First-principles data

At the r2SCAN+rVV10 level, the (110) surface of Sr3LaP3 in P213 (terminated by P over SrLaP2, from the bulk band edges) shows an electron affinity of 2.4 eV.

According to r2SCAN+rVV10, the (111) surface of vacancy-ordered double perovskite cesium chloroplatinate in Fm-3m (terminated by Cs over 3 Cl, from the bulk band edges) has an electron affinity of 4.6 eV.